Calculated properties

r2SCAN+rVV10 gives the reaction O-SiMe2(OMe)* + O3 → O-SiMe(OMe)(OOOMe)* (oxidant's insertion; following O-H* + SiMe2(OMe)2 → O-SiMe2(OMe)* + MeOH; the grafted Si is bonded to one O of the surface) on α-cristobalite SiO₂(101) surface with a single-silanol density of 4.9 nm⁻² (1.63 nm² cell) (remark: not checked against measurements; a lower path may exist; one determinant describes ozone poorly) an Ea (relative to the adsorbed state) of 0.98 eV, a transition state energy with respect to the isolated reactants of 0.65 eV, a reverse activation energy of 3.71 eV and an overall barrier height, largest energy difference between any state and a later, higher one of 0.98 eV.